Simulation summary

Crystal	Space group	System	Functional	Remark	Outward relaxation relative to the bulk-terminated position [Å]	Lateral atomic relaxation from the bulk-truncated position [Å]	Bader charge [e]	d_min(O-Ti) [Å]
(100)-oriented TiBaO3 surface	P4mm, #99	tetragonal perovskite structure, 15.9 Å slab, relaxed in the 1×1 cell, cut between atomic planes 1.99 Å apart, with Ti and O outermost on one side and Ba and O on the other, on the side cut with Ba and O outermost, for the O atom 1.90 Å below the outermost atom	r²SCAN	in r2SCAN the structure is unstable, or nearly so, even before it's strained; may depend on the slab's thickness	0.04	0.02	-1.29	1.858